Task: estimate the r²SCAN result for Hf₄MnOs₂Ir (P4/mmm, no. 123).
Answer: shear modulus μ 112 GPa and Young's modulus E 287 GPa

Task: estimate the r²SCAN result for Cs₈Co₃FeW₃ReN₁₄ (P1, no. 1).
Answer: mean atomic volume 21 Å3/atom

Task: estimate the r2SCAN+rVV10 result for the Cu interstitial in Cd₂GeTe₄ (P4̄2m, no. 111).
Answer: E_bind (single Cu interstitial) -0.33 eV, relaxation volume of one Cu interstitial 10.1 Å3 and net cell magnetic moment change ΔM for one added Cu atom 0.00 μ_B

Task: estimate the r²SCAN result for GaZr₂SiTe₂ (P4̄m2, no. 115).
Answer: calculated E_g 0.0 eV

Task: estimate the r²SCAN result for Sc₂GaTe (P2₁/m, no. 11).
Answer: ρ 5.31 g/cm^3, energy above the lowest-energy combination of other phases 13 meV/atom, cohesive energy of the solid 4.30 eV atom⁻¹ and DOS at E_F 0.54 per eV per atom

Task: estimate the r2SCAN+rVV10 result for the (0001) Sr₁₀V₆O₂₅ surface (P6̄, no. 174) (remark: may be polar).
Answer: surface energy σ 0.8 J/m^2

Task: estimate the r2SCAN+rVV10 result for Sr6Zn3Ga2Ge2Se16 (I213).
Answer: mean atomic volume 26 Å3/atom

Q: What does r2SCAN+U give for VO₂(M1) (P2₁/c, no. 14) (element: O)?
A: The surface oxygen vacancy formation energy is 2.87 eV.

Q: What does r²SCAN give for La₁₇ScZn₁₇GeSi₁₈ (Pmm2, no. 25)?
A: The mean atomic volume is 22 Å3/atom.

Q: What does r²SCAN give for Sc₂Hf₃B₂C₄ (R3̄m, no. 166)?
A: The ρ is 8.79 g/cm^3, the energy above the lowest-energy combination of other phases is 43 meV/atom, the cohesive energy of the solid is 7.27 eV atom⁻¹ and the DOS at E_F is 0.23 per eV per atom.

Task: estimate the r2SCAN+rVV10 result for Ba12MoSn4P11 (P1).
Answer: shear modulus μ 21 GPa and Young's modulus E 54 GPa

Task: estimate the r²SCAN result for Zr2B2Cl (P63/mmc).
Answer: formation energy -1.1 eV atom⁻¹

Q: What does r2SCAN+rVV10 give for Sc₅ZrN₄ (P3̄m1, no. 164)?
A: The mean atomic volume is 14 Å3/atom.

Task: estimate the r²SCAN result for Zr₃TaN₂ (Cmcm, no. 63).
Answer: total magnetic moment per atom 0.0 μ_B/atom

Task: estimate the r2SCAN+rVV10 result for SrLaBiTe (F4̄3m, no. 216).
Answer: incompressibility 42 GPa

Q: What does r²SCAN give for Ce₂₀BiO₄₂ (P3̄, no. 147) (remark: the magnetic order is undecided)?
A: The total magnetic moment per atom is 0.0 μ_B/atom.